Computed values

- CrS2 (I-42d): rev-vdW-DF2 net magnetization 0.66 μB per atom
- BaPd2AsSb (I4/mmm), under +4.5% shear between [001] and [110]: DFT (PBEsol) electronic density of states near the Fermi level (within about 0.2 eV) 0.463 states/eV per atom, strain-induced change in total energy 6.289 meV/atom, τ_shear 2.004 GPa
- Ta2CrCo (P4/mmm): HISS (remark: without LO-TO splitting) top zone-centre optical mode 330 1/cm
- L12 NbRu3: r2SCAN meta-GGA electronic density of states near the Fermi level (within about 0.2 eV) 1.070 states/eV per atom, mean Fermi velocity ⟨vF⟩ 5.024 10⁵ m/s
- Na2AlH5 (P4/mmm): DFT (PBEsol) V/N 12.0 Å^3/atom
- Ni2Cu7 (P-31m): SevenNet-l3i5 (machine-learned potential) bulk modulus 166 GPa
- Ga3Al2P4Sb (R3m): LAK harmonic average of the effective mass of holes over crystal directions 0.225 m_0, optical transition energy (median) 4.897 eV
- Ba3Tl2P4 (C2/c): SevenNet-0 (machine-learned potential) bulk modulus 28 GPa
- Ca2OsBiO6 (R-3): HSE12 theoretical band gap 2.10 eV
- Co6GaAl5 (Cmmm), +1% (001) biaxial strain: SevenNet-0 (machine-learned potential) strain-induced change in total energy 1.402 meV/atom, avg. in-plane stress (+ = tension) 1.965 GPa
- RaSnCl6 (R-3): HSE06+BSE lowest direct exciton binding energy 1.457 eV, lowest bright exciton energy 3.148 eV, real part of the complex refractive index at 589 nm with excitonic effects 1.980
- VMn3Te8 (R-3m): MACE-MPA-0 (machine-learned potential) (remark: doubtful: it includes the strain energy of another functional's geometry) formation energy per atom -0.27 eV per atom
- NaScTe2 (R-3m): HSE06 hybrid DFT V/N 28.9 Å^3/atom
- BiSF (P3m1): r2SCAN+D3(BJ) V/N 20.1 Å^3/atom
- AuCu2InSn4 (P-3m1): MACE-MPA-0 (machine-learned potential) (remark: without LO-TO splitting) top zone-centre optical mode 148 1/cm
- MnPtNi4 (Cmmm): r2SCAN meta-GGA V/N 11.9 Å^3/atom
- Ta4Mo (R-3m): PET-OMat-S (machine-learned potential) (remark: without LO-TO splitting) top zone-centre optical mode 196 1/cm
- Ag2SbInTe4 (C2), fixed Ag2SbGaTe4 cell: HLE16 (remark: doubtful) harmonic average of the effective mass of holes over crystal directions 0.997 m_0
- IrCuAl2 (Cmme), at 3 GPa: r2SCAN meta-GGA distance from iridium to the furthest atom in its first coordination sphere 3.141 Å, dilatation ΔV/V -1.504 %
- Nb3Mn5Co3Zn (P3m1), uniaxially strained by +1.5% along [0001]: DFT (PBEsol) V/N 12.3 Å^3/atom
- ZrSn3S4Te4 (C2): DFT (PBEsol) V/N 27.2 Å^3/atom
- SiC (P3m1), +2% biaxial strain in the (11-20) plane, other dimensions held: HSE06 hybrid DFT theoretical minimum direct energy gap 3.753 eV, harmonic average of the effective mass of holes over crystal directions 0.565 m_0; vs experimental value: unstrained SiC (4H, P63mc): hole mass = 1 m_e (density-of-states); unstrained SiC (cubic, F-43m): smallest direct gap = 6.0 eV (300 K)
- Y3ZrO (Pm-3m): DFT (PBEsol) ν (Hill average) 0.294
- W5MoN6 (P3m1), -1% biaxial strain in the (0001) plane: DFT (PBEsol) V/N 11.4 Å^3/atom